Calculated properties

Calculations on Ga$_{4}$SeS$_{3}$ (space group Cm, #8) with rVV10 yield a hole effective mass m$_{h}$* harmonically averaged over directions of 0.271 m0, an isotropic shear modulus μ (Hill approximation) of 18.90 GPa, a Young's modulus E in the Hill approximation of 47.81 GPa and a VRH Poisson's ratio of 0.265. Calculations on SrCaAuSb (space group F-43m) with PBEsol yield a hole effective mass m$_{h}$* harmonically averaged over directions of 0.096 m0, an isotropic shear modulus μ (Hill approximation) of 24.37 GPa, a Young's modulus E in the Hill approximation of 62.29 GPa, an elastic constant C$_{11}$ of 93.27 GPa and an elastic constant C$_{12}$ of 23.46 GPa.